First-principles data

1. α-quartz SiO2(0001) slab with geminal silanols at 9.7 per nm², band of the O-H stretch of hydrogen-bonded OH bonded to Si (the higher in wavenumber of 2 such; 2 modes per cell) at the reacting site before the step O-H* + HfCl4 → O-HfCl3* + HCl, 1.4 nm² cell: DFT (PBEsol) mean bond length ⟨r⟩ of the stretching bonds 0.991 Å